Calculated properties

1. SnCu3 in P6_3/mmc, No. 194: r2SCAN (remark: doubtful) DOS near EF (about ±0.2 eV) 0.281 states/eV per atom
2. lithium tetrathiophosphate (Li3PS4) in I-42m, No. 121, (100) facet, 5.5-Å-thick slab: PW91 (remark: doubtful: it includes the strain energy of another functional's geometry) surface formation energy 0.4 J/m2
3. ZrYCl2 in R3m, No. 160: LDA DOS near EF (about ±0.2 eV) 0.945 states/eV per atom, Fermi-surface average of vF 0.951 10⁵ m/s
4. ZnMg5Se6 in P4/mmm, No. 123, substitutional In impurity at the Zn site, 1/4 substitution: PBEsol calculated E_gap (HOMO-LUMO) 0.000 eV
5. ordered Si2.25Ge0.75N4 in P1, No. 1, neutral Ge antisite on the Si site (site 4 of 9), 28-atom supercell, referenced to the pure elements: PBEsol energy of formation 2.5 eV
6. silicon(IV) oxide (SiO2) in Cc, No. 9, (010) facet, 13.2-Å-thick slab: PBE surface formation energy 1.7 J/m2; vs measured: SiO2 (phase not stated): mean surface energy 0.2577 J/m² (powder, filler surface in air, sum of dispersion and polar components, gravimetric wetting measurement)
7. SnGe3 in C2/m, (001) surface, 14.3 Å film, hydrogen-capped: PBE+D3(BJ) DOS near EF (about ±0.2 eV) 0.029 states/eV per atom
8. B2Al2AsPSb2 in R3m, No. 160: MACE-MPA-0 (machine-learned potential) second-order elastic constant C44 33.16 GPa, max. Γ phonon freq. (computed cell) 444.0 cm-1
9. ZrTiN2 in R-3m, (11-20) surface, 9.3 Å film: PBEsol average distance from each atom to its closest neighbor 2.084 Å, film thickness measured between the outermost atomic centers 7.657 Å, shortest interatomic contact 1.970 Å
10. In3K in Fm-3m, No. 225: PBEsol (remark: doubtful) DOS near EF (about ±0.4 eV) 0.316 states/eV per atom
11. ordered GaSe0.75S0.25 in P3m1, No. 156, substitutional Pb impurity at the Ga site (site 3 of 4), doped with 6.25% lead: PBE+D3(BJ) length of lattice vector a 3.772 Å, c lattice constant 15.74 Å, average distance from the impurity site to the 4 nearest atoms 2.756 Å, change in average atomic volume 2.433 %
12. IrRuO4 in Cmmm, No. 65: SevenNet-0 (machine-learned potential) VRH shear modulus G 58.63 GPa, aggregate Young's modulus Y (VRH) 163.0 GPa, Hill-averaged Poisson ratio 0.390, longitudinal sound velocity vl (polycrystalline) 5.986 km s⁻¹, transverse acoustic velocity vT in polycrystalline form 2.542 km s⁻¹, Debye temperature from elastic constants 385.9 K